Calculated properties

* HfZrO$_4$ (#7), v$_\text{O}$–Ga$_\text{Hf}$ pair, polar orthorhombic phase, Hf and Zr in alternate (001) planes, charge -2, spin 1/2, on the O site with 2 Hf and 1 Zr at a mean 2.11 Å, about C1 symmetry, nucleus: Zr with 7 O at 2.04 to 2.25 Å, 3.52 Å from the atom with the most spin: DD-PBE0 on HSE06 geometries (remark: hardly checked against measurements for such a metal; the orbital term is left out, and may be large; the isotropic part lacks core polarization) ⁹¹Zr anisotropic hyperfine coupling constant b (A∥ = a + 2b) -0.82 MHz
* cubic Pt (#225), bound vacancy–bromine pair: PBEsol on rescaled r2SCAN geometries (remark: not checked against measurements; run without spin, though r2SCAN would give the crystal moments; the small cell strains the interstitial, raising its energy) log₁₀(N$_{vac}$/N$_{host}$) for a trapped Br fraction of 0.5 at T = 100 °C -71.6, log₁₀(N$_{vac}$/N$_{host}$) for a trapped Br fraction of 0.5 at T = 400 °C -40.5, log₁₀(N$_{vac}$/N$_{host}$) for a trapped Br fraction of 0.5 at T = 800 °C -26.1
* clean Mo(110) surface, band of the antisymmetric deformation of CH3 bonded to O (2 modes per cell) at the reacting site before the step OMe* → H2C=O* + H* (earlier: OMe is adsorbed alone), 1.1 nm² supercell: DFT-PBEsol (remark: not checked against measurements) per-cell infrared absorption intensity for light polarized normal to the surface 0.0 km/mol
* an antiparallel bilayer of WS2 on MoS2 sliding from AbA BaB to AbA CbC stacking, sites lettered from the bottom, anions in capitals, strained to a common lattice: optB86b-vdW (remark: not checked against measurements; this method probably binds layers somewhat too strongly) interlayer E$_b$ (AbA BaB) 25.12 meV Å⁻², E$_{barrier}$ for sliding from AbA BaB 21.91 meV per unit cell, E$_{barrier}$/area for interlayer sliding from AbA BaB 2.526 meV Å⁻², energy barrier E$_b$ for sliding away from the AbA CbC registry 5.24 meV per unit cell
* amorphous In-Ga-Zn-O (In:Ga:Zn = 1:2:1), H atom (neighbours Ga at 1.60 Å (which has 3 O), Zn at 1.66 Å (3 O); nearest O at 2.47 and 2.75 Å; H at 2.23 Å) at an O vacancy holding two H (charge 0; as two H on metals; the missing O was bonded to 2 Ga and 1 Zn; nearest metals Zn at 1.7 Å, Ga at 1.9 Å, Ga at 2.1 Å, Ga at 3.1 Å and Zn at 3.3 Å): DFT-r2SCAN (remark: such values missed their lab check, which had only other elements; a learned potential made the glass) C_Q(²H) 0.100 MHz, EFG tensor asymmetry 0.17
* Ti(CH$_3$)$_2$* → Ti(CH$_3$)* + CH$_3$* on the Si-terminated C49-TiSi$_2$(021) surface (a < c < b): harmonic transition-state theory on rev-vdW-DF2 (remark: this method missed its lab check on barriers; a bond is so stretched that an adsorbate may be little more than its pieces) decadic logarithm of the forward rate coefficient in s⁻¹ at 200 °C 12.4, decadic logarithm of the forward rate coefficient in s⁻¹ at 300 °C 12.5, decadic logarithm of the forward rate coefficient in s⁻¹ at 400 °C 12.5
* the gas-phase abstraction In(CH3)3 + NH2 → In(CH2)(CH3)2 + NH3: ωB97M-V//ωB97X-D3(BJ) (remark: this method missed its lab check on activation energies) enthalpy barrier at 298 K with respect to the free reactants on the doublet potential energy surface 17.6 kJ mol⁻¹
* Al/Mo co-substituted Pca2₁ Hf$_{0.5}$Zr$_{0.5}$O$_2$ (Al on 12.5% of cation sites, Mo on 6.25% of cation sites), fully relaxed Hf$_{13}$Zr$_{13}$Al$_4$Mo$_2$O$_{64}$ supercell, one special quasi-random structure: DFT-r2SCAN (remark: not checked against measurements) a-axis lattice constant 5.313 angstrom, lattice parameter b 4.999 angstrom, c-axis lattice parameter 5.046 angstrom
* inward diffusion of H at the Si/Ti-terminated TiSi(210) surface, axes b < c < a, 1.0 H atoms/nm², from its most stable site up to 2.15 Å deep to that 2.15 to 4.3 Å deep: rev-vdW-DF2 (remark: not checked against measurements) overall activation energy (no ZPE) 0.90 eV, ZPE-corrected barrier minus uncorrected barrier 0 eV, pre-exp. factor (300 °C) 1.1e+13 s⁻¹
* H adatom on Si-terminated RhSi(011) (MnP type, b < a < c setting) with 20.2 Rh nm⁻² preadsorbed, 1.58 nm² surface supercell: rev-vdW-DF2 nearest surface Rh distance from adsorbate H 1.86 angstrom
* N_O near the SiO$_2$/GaN polar-face interfaces, Ga-face (0001) GaN/a-SiO$_2$ interface 1, site 2.3 Å into the SiO$_2$, bonded to 2 Si: DFT-HSE06 (remark: one site in one model; this method missed its lab check) defect effective U parameter centered on charge state 0 1.63 eV
* In-Zn-O in the amorphous phase (In:Zn at. ratio 5:1), O atom (bonded to 4 In; 3.68 Å from the defect) at an O vacancy holding one H (charge -1; as H on metal; the missing O was bonded to 3 In; nearest metals In at 1.8 Å, In at 2.1 Å, In at 2.4 Å, In at 3.4 Å and In at 3.6 Å): LAK on r2SCAN geometries (remark: such values missed their lab check; a learned potential made the glass; it may ionize in a larger cell; metals trap two of the electrons, and in HSE06 such forms are almost never as stable as charge +1) ¹⁷O quadrupole coupling constant (C_Q) 1.29 MHz